Simulation summary

With DLPNO-CCSD(T)/CBS//B3LYP-D4 plus ωB97M-V/SMD solvation, we obtain for the reaction in water of the HF2⁻ anion with the silicon nitride model compound Si(NH2)F2-NH2 to break the Si–N bond (extra explicit waters: 3, etchant: 1 M, mechanism: associative) (remark: this method missed its lab check; ωB97M-V's Si-N barriers are far below those from measured etch rates) a ΔG‡ at 25 °C (maximum rise in G from the reactants or any prior minimum) of 42.6 kJ/mol and a per-bond log10 TST rate (rate in s⁻¹) for 1 M etchant at T = 25 °C of 5.3.
Calculations on a surface Al atom (bonded to 3 O, and to Cl of the adsorbate; 0.5 Å above the adsorbate-free surface's top heavy atom) beside reacted SiCl4 (split into Cl3Si (on Al and O) and Cl (on Al)) on bare alpha-Al2O3 (0001) (areal coverage of 0.73 per square nanometer) with r2SCAN ΔSCF on r2SCAN+rVV10 geometries (remark: its lab check passed, but had no case like this; its calibration, in a metal, may not carry over; other products may be lower) yield an Al 2p3/2 binding energy (referenced to the vacuum level of the adsorbate-free surface, calibrated to one measured line) of 77.85 eV.